Simulation summary

According to r²SCAN, cubic ordered Hf0.25Zr0.75N (space group Pm-3m, No. 221) has a density of states within about 0.4 eV of the Fermi energy of 0.299 states/eV per atom.